Relaxed structures from a DFT study of MoO2Cl2 adsorbed on Si-terminated Mo3Si(110) precovered with 14.8 H per nm²

They can include metastable forms and reference structures, such as a clean host or a free molecule. Learned potentials proposed many of the starting structures, and made any amorphous part.

A slab (Cl2H20Mo49O2Si24), relaxed in rev-vdW-DF2 with the first 32 atoms held:
97
Lattice="11.9807 0 0 -3.9936 11.2955 0 0 0 25" pbc="T T F"
Si 5.99 0 6
Si 9.984 1.412 6
Si 1.997 2.824 6
Si 5.99 4.236 6
Si -1.997 5.648 6
Si 1.997 7.06 6
Si 5.99 8.472 6
Si -1.997 9.884 6
Mo 0.499 0.706 6.865
Mo 3.494 0.706 6.865
Mo -0.499 3.53 6.865
Mo 8.486 3.53 6.865
Mo 4.493 6.354 6.865
Mo 7.488 6.354 6.865
Mo 0.499 9.178 6.865
Mo 3.494 9.178 6.865
Mo 7.987 0.706 7.729
Mo 5.99 2.118 7.729
Mo 3.994 3.53 7.729
Mo 1.997 4.942 7.729
Mo 0 6.354 7.729
Mo -1.997 7.766 7.729
Mo 7.987 9.178 7.729
Mo 5.99 10.589 7.729
Mo 1.498 2.118 8.594
Mo 10.483 2.118 8.594
Mo 6.489 4.942 8.594
Mo 9.485 4.942 8.594
Mo 2.496 7.766 8.594
Mo 5.491 7.766 8.594
Mo -1.498 10.589 8.594
Mo 1.498 10.589 8.594
Si 0.011 0.014 9.433
Si 3.988 1.408 9.392
Si 7.986 2.815 9.429
Si -0.003 4.239 9.435
Si 7.997 7.051 9.428
Si 3.997 9.899 9.429
Si 3.981 5.648 9.494
Si -0.012 8.477 9.455
Mo 9.448 0.665 10.336
Mo 6.527 0.769 10.325
Mo 5.456 3.491 10.336
Mo 2.526 3.613 10.333
Mo 1.446 6.33 10.336
Mo -1.446 6.407 10.349
Mo -2.531 9.107 10.323
Mo 6.552 9.257 10.259
Mo 1.994 0.721 11.106
Mo 0.005 2.113 11.132
Mo 9.964 3.502 11.126
Mo 7.974 4.911 11.1
Mo 5.992 6.368 11.116
Mo 4.027 7.791 11.131
Mo 2 9.196 11.113
Mo -0.005 10.597 11.152
Mo 4.386 1.992 12.06
Mo 8.399 7.603 12.06
Mo 4.432 10.539 12.061
Mo 7.572 2.162 12.246
Mo 0.432 4.804 12.154
Mo 7.581 10.688 12.232
Mo 3.608 5.108 12.251
Mo -0.451 7.862 12.367
H 0.642 0.993 12.549
H -0.661 3.264 12.543
H 8.741 3.718 12.536
H 7.294 5.926 12.481
H 3.243 8.953 12.472
H 0.678 9.444 12.523
H 3.244 0.47 12.552
Si 6.129 8.663 12.617
Si 1.839 7.001 12.726
Si -2.096 9.69 12.72
Si 6.014 0.138 12.848
Si 5.961 3.969 12.764
Si -1.909 5.708 12.829
Si 9.973 1.314 12.893
Si 2.098 2.918 12.851
H 7.414 1.29 13.74
H 4.6 2.404 13.729
H 7.125 3.115 13.73
Mo 4.931 6.94 13.711
H -3.297 10.449 13.691
H 0.648 7.772 13.789
H -0.017 4.844 13.949
O 5.137 4.901 13.874
O 2.933 6.459 13.876
H -1.11 7.328 13.865
H 7.042 10.575 13.865
H 0.859 4.854 13.951
H 1.762 2.443 14.237
H 9.63 5.279 14.197
H 1.806 10.907 14.233
H 10.3 1.85 14.258
Cl 7.321 7.121 14.625
Cl 4.307 9.149 14.725

A slab (Cl2H20Mo49O2Si24), relaxed in rev-vdW-DF2 with the first 32 atoms held:
97
Lattice="11.9807 0 0 -3.9936 11.2955 0 0 0 25" pbc="T T F"
Si 5.99 0 6
Si 9.984 1.412 6
Si 1.997 2.824 6
Si 5.99 4.236 6
Si -1.997 5.648 6
Si 1.997 7.06 6
Si 5.99 8.472 6
Si -1.997 9.884 6
Mo 0.499 0.706 6.865
Mo 3.494 0.706 6.865
Mo -0.499 3.53 6.865
Mo 8.486 3.53 6.865
Mo 4.493 6.354 6.865
Mo 7.488 6.354 6.865
Mo 0.499 9.178 6.865
Mo 3.494 9.178 6.865
Mo 7.987 0.706 7.729
Mo 5.99 2.118 7.729
Mo 3.994 3.53 7.729
Mo 1.997 4.942 7.729
Mo 0 6.354 7.729
Mo -1.997 7.766 7.729
Mo 7.987 9.178 7.729
Mo 5.99 10.589 7.729
Mo 1.498 2.118 8.594
Mo 10.483 2.118 8.594
Mo 6.489 4.942 8.594
Mo 9.485 4.942 8.594
Mo 2.496 7.766 8.594
Mo 5.491 7.766 8.594
Mo -1.498 10.589 8.594
Mo 1.498 10.589 8.594
Si 3.991 1.41 9.387
Si -0.001 4.233 9.387
Si 7.997 7.062 9.436
Si 3.993 9.894 9.436
Si 0.015 0.021 9.452
Si 7.992 2.817 9.457
Si 3.995 5.65 9.494
Si -0.008 8.473 9.457
Mo 9.445 0.663 10.348
Mo 6.534 0.764 10.311
Mo 5.458 3.514 10.344
Mo 2.553 3.61 10.328
Mo 1.494 6.317 10.344
Mo -1.457 6.415 10.311
Mo -2.523 9.126 10.348
Mo 6.55 9.262 10.25
Mo 2.014 0.743 11.125
Mo 0.029 2.146 11.125
Mo 9.992 3.541 11.135
Mo 7.982 4.946 11.116
Mo 6.01 6.39 11.128
Mo 4.021 7.796 11.128
Mo 2.002 9.174 11.116
Mo 0.007 10.601 11.135
Mo 4.391 2.015 12.049
Mo 0.437 4.811 12.049
Mo 8.477 7.667 12.133
Mo 4.402 10.546 12.133
Mo 7.574 2.182 12.156
Mo 3.613 5.11 12.243
Mo -0.468 7.867 12.156
Mo 7.562 10.694 12.191
H 3.273 0.458 12.545
H 0.666 0.943 12.538
H -0.66 3.238 12.546
H 8.708 3.754 12.516
H 7.321 6.012 12.485
H 3.227 8.905 12.485
H 0.636 9.461 12.516
Si 6.126 8.663 12.599
Si 5.966 0.105 12.805
Si 9.994 1.358 12.831
Si 5.95 3.898 12.834
Si -1.89 5.66 12.805
Si 1.692 6.909 12.834
Si -2.051 9.875 12.831
Si 2.087 2.951 12.86
H 8.127 0.809 13.343
H -1.946 7.928 13.343
H 4.715 2.508 13.689
H 0.793 5.281 13.689
Mo 4.918 6.955 13.713
H 7.105 2.996 13.761
H 0.456 7.697 13.761
O 5.142 4.921 13.874
O 2.926 6.488 13.874
H 7.265 10.278 13.984
H 7.767 10.975 14.033
H 10.257 1.818 14.234
H 9.754 5.348 14.232
H -1.701 10.274 14.234
H 1.791 10.978 14.232
H 1.766 2.497 14.257
Cl 7.234 7.119 14.717
Cl 4.301 9.195 14.716

A slab (Cl2H20Mo49O2Si24), relaxed in rev-vdW-DF2 with the first 32 atoms held:
97
Lattice="11.9807 0 0 -3.9936 11.2955 0 0 0 25" pbc="T T F"
Si 5.99 0 6
Si 9.984 1.412 6
Si 1.997 2.824 6
Si 5.99 4.236 6
Si -1.997 5.648 6
Si 1.997 7.06 6
Si 5.99 8.472 6
Si -1.997 9.884 6
Mo 0.499 0.706 6.865
Mo 3.494 0.706 6.865
Mo -0.499 3.53 6.865
Mo 8.486 3.53 6.865
Mo 4.493 6.354 6.865
Mo 7.488 6.354 6.865
Mo 0.499 9.178 6.865
Mo 3.494 9.178 6.865
Mo 7.987 0.706 7.729
Mo 5.99 2.118 7.729
Mo 3.994 3.53 7.729
Mo 1.997 4.942 7.729
Mo 0 6.354 7.729
Mo -1.997 7.766 7.729
Mo 7.987 9.178 7.729
Mo 5.99 10.589 7.729
Mo 1.498 2.118 8.594
Mo 10.483 2.118 8.594
Mo 6.489 4.942 8.594
Mo 9.485 4.942 8.594
Mo 2.496 7.766 8.594
Mo 5.491 7.766 8.594
Mo -1.498 10.589 8.594
Mo 1.498 10.589 8.594
Si 0.015 0.011 9.383
Si 3.984 1.419 9.409
Si -0.007 4.237 9.427
Si 7.99 7.055 9.389
Si 4.005 9.906 9.424
Si 7.983 2.826 9.453
Si 4.011 5.661 9.493
Si -0.008 8.46 9.459
Mo 9.423 0.676 10.327
Mo 6.525 0.775 10.324
Mo 2.533 3.617 10.306
Mo 1.462 6.295 10.34
Mo -1.449 6.402 10.338
Mo 6.547 9.254 10.29
Mo 5.456 3.483 10.357
Mo -2.509 9.13 10.355
Mo 1.964 0.697 11.139
Mo -0.028 2.088 11.093
Mo 7.999 4.964 11.13
Mo 4.035 7.813 11.108
Mo 2.005 9.207 11.093
Mo -0.01 10.616 11.122
Mo 9.977 3.529 11.152
Mo 6.021 6.42 11.161
Mo 4.365 1.967 12.127
Mo 8.459 7.638 12.058
Mo 4.388 10.527 12.058
Mo 7.501 10.716 12.061
Mo 0.423 4.773 12.176
Mo 3.645 5.143 12.2
Mo -0.386 7.891 12.218
Mo 7.57 2.196 12.283
H 0.65 0.974 12.541
H -0.718 3.238 12.536
H 3.23 8.916 12.457
H 0.672 9.462 12.502
H 3.305 0.367 12.56
H 8.701 3.741 12.554
H 7.337 5.983 12.563
Si 2.174 2.971 12.691
Si 5.968 4.018 12.743
Si 1.87 6.995 12.702
Si 6.15 8.667 12.704
Si 6.033 0.132 12.852
Si 9.914 1.327 12.878
Si -1.87 5.738 12.879
Si -2.127 9.631 12.934
H 6.989 10.049 13.637
H 7.051 3.107 13.75
H 1.088 3.778 13.651
H 0.605 7.639 13.695
H 8.826 8.278 13.666
H 4.603 2.202 13.82
O 5.072 4.886 13.845
H 0.358 5.287 13.812
Mo 4.904 6.958 13.79
H -0.903 8.5 13.764
H 7.746 1.565 13.872
O 2.924 6.475 13.891
H 1.77 10.913 14.233
H 10.37 1.732 14.252
H 9.677 5.361 14.264
H -2.078 10.337 14.252
Cl 4.268 9.351 14.583
Cl 6.602 6.93 15.395

A slab (Cl2H20Mo49O2Si24), relaxed in rev-vdW-DF2 with the first 32 atoms held:
97
Lattice="11.9807 0 0 -3.9936 11.2955 0 0 0 25" pbc="T T F"
Si 5.99 0 6
Si 9.984 1.412 6
Si 1.997 2.824 6
Si 5.99 4.236 6
Si -1.997 5.648 6
Si 1.997 7.06 6
Si 5.99 8.472 6
Si -1.997 9.884 6
Mo 0.499 0.706 6.865
Mo 3.494 0.706 6.865
Mo -0.499 3.53 6.865
Mo 8.486 3.53 6.865
Mo 4.493 6.354 6.865
Mo 7.488 6.354 6.865
Mo 0.499 9.178 6.865
Mo 3.494 9.178 6.865
Mo 7.987 0.706 7.729
Mo 5.99 2.118 7.729
Mo 3.994 3.53 7.729
Mo 1.997 4.942 7.729
Mo 0 6.354 7.729
Mo -1.997 7.766 7.729
Mo 7.987 9.178 7.729
Mo 5.99 10.589 7.729
Mo 1.498 2.118 8.594
Mo 10.483 2.118 8.594
Mo 6.489 4.942 8.594
Mo 9.485 4.942 8.594
Mo 2.496 7.766 8.594
Mo 5.491 7.766 8.594
Mo -1.498 10.589 8.594
Mo 1.498 10.589 8.594
Si 0.016 0.022 9.39
Si 3.983 1.406 9.399
Si 7.984 2.813 9.438
Si -0.004 4.226 9.443
Si 8 7.06 9.433
Si 3.994 9.897 9.43
Si 3.987 5.644 9.499
Si -0.008 8.47 9.451
Mo 9.423 0.662 10.324
Mo 6.521 0.774 10.325
Mo 5.458 3.494 10.336
Mo 2.523 3.597 10.337
Mo 1.458 6.316 10.323
Mo -1.446 6.395 10.329
Mo -2.511 9.106 10.325
Mo 6.548 9.255 10.274
Mo 1.972 0.688 11.131
Mo -0.022 2.08 11.134
Mo 9.96 3.498 11.14
Mo 7.98 4.927 11.104
Mo 6.005 6.39 11.125
Mo 4.027 7.795 11.126
Mo 1.999 9.194 11.105
Mo -0.005 10.591 11.146
Mo 8.469 7.653 12.047
Mo 4.381 2 12.057
Mo 0.434 4.797 12.145
Mo 4.391 10.544 12.052
Mo 7.537 10.668 12.075
Mo 7.568 2.186 12.278
Mo 3.603 5.111 12.252
Mo -0.437 7.868 12.283
H 3.273 0.448 12.539
H 0.681 0.939 12.538
H -0.649 3.251 12.541
H 7.356 6.005 12.468
H 3.224 8.935 12.472
H 0.609 9.462 12.548
H 8.722 3.731 12.554
Si 6.129 8.663 12.641
Si 1.837 7.003 12.704
Si 5.96 4.007 12.752
Si -1.89 5.723 12.822
Si 6.014 0.15 12.852
Si 9.931 1.311 12.871
Si 2.095 2.906 12.852
Si -2.071 9.774 12.867
H 7.008 9.929 13.62
H 4.542 2.377 13.738
H 7.087 3.119 13.745
Mo 4.918 6.952 13.717
H 0.602 7.736 13.737
H 7.548 1.451 13.835
H 0.869 4.796 13.947
H 0.003 4.883 13.949
O 5.121 4.91 13.877
O 2.916 6.473 13.871
H -1.083 7.739 13.872
H 1.75 2.437 14.236
H 9.662 5.337 14.209
H -1.874 10.344 14.243
H 1.775 10.938 14.24
H 10.372 1.7 14.256
Cl 7.259 7.121 14.668
Cl 4.302 9.207 14.679

A slab (Cl2H20Mo49O2Si24), relaxed in rev-vdW-DF2 with the first 32 atoms held:
97
Lattice="11.9807 0 0 -3.9936 11.2955 0 0 0 25" pbc="T T F"
Si 5.99 0 6
Si 9.984 1.412 6
Si 1.997 2.824 6
Si 5.99 4.236 6
Si -1.997 5.648 6
Si 1.997 7.06 6
Si 5.99 8.472 6
Si -1.997 9.884 6
Mo 0.499 0.706 6.865
Mo 3.494 0.706 6.865
Mo -0.499 3.53 6.865
Mo 8.486 3.53 6.865
Mo 4.493 6.354 6.865
Mo 7.488 6.354 6.865
Mo 0.499 9.178 6.865
Mo 3.494 9.178 6.865
Mo 7.987 0.706 7.729
Mo 5.99 2.118 7.729
Mo 3.994 3.53 7.729
Mo 1.997 4.942 7.729
Mo 0 6.354 7.729
Mo -1.997 7.766 7.729
Mo 7.987 9.178 7.729
Mo 5.99 10.589 7.729
Mo 1.498 2.118 8.594
Mo 10.483 2.118 8.594
Mo 6.489 4.942 8.594
Mo 9.485 4.942 8.594
Mo 2.496 7.766 8.594
Mo 5.491 7.766 8.594
Mo -1.498 10.589 8.594
Mo 1.498 10.589 8.594
Si 3.991 1.41 9.387
Si -0.001 4.233 9.387
Si 7.997 7.062 9.437
Si 3.993 9.894 9.436
Si 0.014 0.021 9.452
Si 7.991 2.818 9.457
Si 3.995 5.65 9.494
Si -0.008 8.474 9.457
Mo 9.445 0.663 10.348
Mo 6.534 0.765 10.311
Mo 5.457 3.514 10.344
Mo 2.553 3.61 10.328
Mo 1.494 6.317 10.344
Mo -1.457 6.415 10.311
Mo -2.523 9.126 10.348
Mo 6.549 9.262 10.251
Mo 2.014 0.743 11.125
Mo 0.029 2.146 11.125
Mo 9.992 3.54 11.135
Mo 7.982 4.946 11.116
Mo 6.009 6.39 11.128
Mo 4.022 7.796 11.128
Mo 2.002 9.175 11.116
Mo 0.007 10.601 11.135
Mo 4.39 2.015 12.049
Mo 0.437 4.811 12.049
Mo 8.476 7.667 12.133
Mo 4.402 10.547 12.133
Mo 7.574 2.181 12.157
Mo 3.613 5.11 12.243
Mo -0.469 7.868 12.156
Mo 7.561 10.693 12.192
H 3.273 0.458 12.545
H 0.666 0.943 12.538
H -0.66 3.238 12.545
H 8.707 3.753 12.516
H 7.319 6.01 12.486
H 3.226 8.905 12.486
H 0.636 9.461 12.516
Si 6.126 8.663 12.6
Si 5.966 0.105 12.805
Si 9.994 1.359 12.831
Si 5.95 3.899 12.834
Si -1.89 5.66 12.804
Si 1.691 6.909 12.834
Si -2.051 9.875 12.831
Si 2.086 2.95 12.861
H 8.126 0.808 13.344
H -1.947 7.931 13.344
H 4.715 2.509 13.689
H 0.794 5.282 13.688
Mo 4.918 6.955 13.713
H 7.104 2.996 13.761
H 0.456 7.697 13.761
O 5.142 4.921 13.874
O 2.925 6.488 13.874
H 7.253 10.284 13.983
H 7.772 10.966 14.037
H 10.255 1.819 14.234
H 9.754 5.349 14.232
H -1.702 10.275 14.233
H 1.791 10.979 14.232
H 1.764 2.496 14.257
Cl 7.235 7.12 14.716
Cl 4.301 9.194 14.718

A slab (Cl2H20Mo49O2Si24), relaxed in rev-vdW-DF2 with the first 32 atoms held:
97
Lattice="11.9807 0 0 -3.9936 11.2955 0 0 0 25" pbc="T T F"
Si 5.99 0 6
Si 9.984 1.412 6
Si 1.997 2.824 6
Si 5.99 4.236 6
Si -1.997 5.648 6
Si 1.997 7.06 6
Si 5.99 8.472 6
Si -1.997 9.884 6
Mo 0.499 0.706 6.865
Mo 3.494 0.706 6.865
Mo -0.499 3.53 6.865
Mo 8.486 3.53 6.865
Mo 4.493 6.354 6.865
Mo 7.488 6.354 6.865
Mo 0.499 9.178 6.865
Mo 3.494 9.178 6.865
Mo 7.987 0.706 7.729
Mo 5.99 2.118 7.729
Mo 3.994 3.53 7.729
Mo 1.997 4.942 7.729
Mo 0 6.354 7.729
Mo -1.997 7.766 7.729
Mo 7.987 9.178 7.729
Mo 5.99 10.589 7.729
Mo 1.498 2.118 8.594
Mo 10.483 2.118 8.594
Mo 6.489 4.942 8.594
Mo 9.485 4.942 8.594
Mo 2.496 7.766 8.594
Mo 5.491 7.766 8.594
Mo -1.498 10.589 8.594
Mo 1.498 10.589 8.594
Si 11.979 0 9.422
Si 3.986 1.405 9.408
Si 7.976 2.802 9.44
Si -0.004 4.222 9.418
Si 3.986 5.632 9.445
Si 0.002 8.467 9.435
Si 3.984 9.883 9.424
Si 7.993 7.067 9.453
Mo 9.429 0.638 10.286
Mo 5.442 3.477 10.279
Mo 1.469 6.287 10.29
Mo -1.469 6.404 10.31
Mo -2.527 9.123 10.331
Mo 6.538 9.238 10.291
Mo 6.521 0.755 10.358
Mo 2.532 3.583 10.357
Mo 1.987 0.701 11.129
Mo -0.02 2.095 11.127
Mo 9.964 3.519 11.144
Mo 7.97 4.922 11.132
Mo 5.978 6.345 11.129
Mo 4.003 7.763 11.109
Mo 0.006 10.581 11.136
Mo 1.994 9.165 11.157
Mo 4.38 1.967 12.067
Mo 0.373 4.761 12.092
Mo 4.39 10.415 12.143
Mo 7.552 2.232 12.23
Mo 8.382 7.687 12.175
Mo -0.419 7.862 12.162
Mo 7.567 10.759 12.153
Mo 3.563 5.046 12.293
H 3.304 0.43 12.533
H 7.397 6.104 12.53
H 4.699 6.587 12.547
H 0.73 0.958 12.555
H -0.67 3.235 12.566
H 8.659 3.791 12.557
H 3.284 8.87 12.566
H 0.601 9.459 12.561
Si 9.824 1.201 12.732
Si 5.849 4.047 12.744
Si 1.786 6.871 12.703
Si 6.107 8.664 12.706
Si 6.097 0.202 12.941
Si 2.124 2.984 12.937
Si -1.794 5.778 12.854
Si -2.13 9.735 12.894
H 2.93 6.179 13.692
H 4.363 1.936 13.794
H 0.363 4.822 13.819
H 7.303 1.94 13.921
H 3.317 4.354 13.864
H -0.574 7.779 13.883
H 4.309 10.491 13.865
H 7.612 10.677 13.877
H 8.579 7.724 13.996
H -1.727 10.223 14.249
H 1.749 2.463 14.284
H 1.745 10.979 14.294
O 9.553 5.507 14.379
O 6.768 5.828 15.128
Mo 8.287 6.495 15.392
Cl 7.975 8.597 16.268
Cl 9.091 5.675 17.362

A slab (H20Mo48Si24), relaxed in rev-vdW-DF2 with the first 32 atoms held:
92
Lattice="11.9807 0 0 -3.9936 11.2955 0 0 0 25" pbc="T T F"
Si 5.99 0 6
Si 9.984 1.412 6
Si 1.997 2.824 6
Si 5.99 4.236 6
Si -1.997 5.648 6
Si 1.997 7.06 6
Si 5.99 8.472 6
Si -1.997 9.884 6
Mo 0.499 0.706 6.865
Mo 3.494 0.706 6.865
Mo -0.499 3.53 6.865
Mo 8.486 3.53 6.865
Mo 4.493 6.354 6.865
Mo 7.488 6.354 6.865
Mo 0.499 9.178 6.865
Mo 3.494 9.178 6.865
Mo 7.987 0.706 7.729
Mo 5.99 2.118 7.729
Mo 3.994 3.53 7.729
Mo 1.997 4.942 7.729
Mo 0 6.354 7.729
Mo -1.997 7.766 7.729
Mo 7.987 9.178 7.729
Mo 5.99 10.589 7.729
Mo 1.498 2.118 8.594
Mo 10.483 2.118 8.594
Mo 6.489 4.942 8.594
Mo 9.485 4.942 8.594
Mo 2.496 7.766 8.594
Mo 5.491 7.766 8.594
Mo -1.498 10.589 8.594
Mo 1.498 10.589 8.594
Si 3.984 1.409 9.435
Si 7.99 2.823 9.418
Si -0.004 4.238 9.441
Si 4 5.656 9.444
Si 7.993 7.067 9.411
Si -0.009 8.468 9.432
Si 4.004 9.886 9.425
Si -3.983 11.293 9.414
Mo 9.438 0.65 10.331
Mo 6.513 0.778 10.339
Mo 5.478 3.442 10.311
Mo 2.541 3.607 10.309
Mo 1.42 6.315 10.317
Mo -1.458 6.399 10.346
Mo -2.515 9.124 10.339
Mo 6.56 9.225 10.277
Mo -0.022 2.094 11.106
Mo 9.965 3.517 11.145
Mo 7.989 4.945 11.105
Mo 2.012 9.188 11.081
Mo -0.001 10.583 11.148
Mo 1.976 0.69 11.153
Mo 5.993 6.372 11.159
Mo 4.018 7.772 11.159
Mo 4.484 10.51 12.04
Mo 3.612 5.08 12.051
Mo 8.377 7.661 12.128
Mo 7.551 10.717 12.118
Mo 4.365 1.963 12.175
Mo 7.539 2.205 12.221
Mo 0.424 4.765 12.204
Mo -0.381 7.854 12.208
H -0.744 3.259 12.544
H 8.701 3.755 12.53
H 7.407 6.042 12.55
H 3.26 9.037 12.488
H 0.649 9.455 12.53
H 3.29 0.39 12.567
H 0.64 0.974 12.561
Si 2.173 2.971 12.696
Si 5.818 4.113 12.706
Si 1.981 6.851 12.706
Si 6.089 8.614 12.693
Si 6.036 0.205 12.859
Si 9.925 1.289 12.901
Si -1.873 5.786 12.879
Si -2.132 9.71 12.898
H 6.975 3.32 13.633
H 0.82 7.655 13.62
H 1.038 3.776 13.653
H 7.361 1.468 13.781
H 8.596 7.776 13.841
H 7.594 10.683 13.844
H 4.619 1.771 13.88
H 0.163 5.163 13.858
H -0.867 7.826 13.858
H 9.676 5.347 14.241
H 2.029 10.802 14.184
H 10.274 1.842 14.253
H -1.791 10.195 14.269
